First-principles data

r2SCAN meta-GGA gives an O atom (bonded to 2 In and 2 Zn; to 2 In and 1 Zn without the defect; 3.12 Å from the defect) at interstitial H (charge -1; as H on metal; nearest metals Zn at 1.6 Å, Zn at 2.2 Å, Zn at 2.7 Å, In at 2.8 Å and Zn at 3.0 Å) in indium zinc oxide (amorphous, 2 In per 1 Zn) (remark: such values missed their lab check; a learned potential made the glass; usually not the lowest form at this charge; includes a lasting rearrangement of the glass) a C_Q(¹⁷O) of 3.91 MHz and a quadrupolar asymmetry of 0.45.
r2SCAN molecular dynamics predicts that the recoil ejection of HfCl from the surface of (1̄11) surface of monoclinic HfO₂, originally clean, then Cl-substituted (O replaced by 2 Cl, 0.8 per nm²) (HfCl (bridging ligands included) given a 19.76 eV kick normal to and out of the surface, 6 Hf-O and 1 Cl-Hf bonds to the surface, Hf lying 2.45 Å below the top atom, 1.31 nm² lateral cell, 0 K, one MD run, desorbing fragment = kicked atoms with retained ligands, minus any fragments that broke loose) has a restoring force acting on the outgoing fragment, t = 288.62 fs of 1.42 eV/Å.